Compound, Symmetry, Theory, Shear modulus [GPa], Young's modulus of elasticity [GPa]
GdCuZn, Pnma, GGA-PBE, 20.5, 56
cubic ordered W₀.₅Mo₀.₅Re, #225, r²SCAN, 148, 388
cubic intermetallic LaIr₄Pb, #216, r²SCAN, 17, 49
orthorhombic CGdMo₂Si, #63, r²SCAN, 74, 195
MgZn2-type Ni₂U, -, r²SCAN, 54, 146
rhombohedral Lu₃Os₇B₂ (lutetium osmium boride), #166, GGA-PBE, 61.5, 170
tetragonal W₂Pt₆In₂P (tungsten platinum indium phosphide), #123, r²SCAN, 61, 167
C15 HfMo₂, -, GGA-PBE, 67.3, 181